{"compound": "a-InGaZnO4 with an OH site density of 6.9 sites/nm²", "system": "reaction [C6H6N]* + MoO2Cl2 → Cl* + [C6H6N]MoO2Cl at a full inhibitor layer of aniline (bound by aniline + OH* → C6H6N* + H2O; 4.3 per nm²), less one molecule per cell,, supercell area 1.16 nm², p_gas = 10 Pa", "method": "transition-state theory on HSE06-D3(BJ)//r²SCAN+rVV10", "remark": "not checked against measurements; in the adsorbed product the ligand only bridges to the surface; one patch of a glass that a learned potential made; the slab has a lower form; with estimated vibrations", "Arrhenius activation energy for desorption of the gaseous product at 400 °C [eV]": 1.34, "log10 k_des (k_des in s⁻¹) for the gaseous product at 400 °C": 7.9}